Si: silicon with 4 C added, structure 65c8a6 | r2SCAN | energy from the start -6.27 eV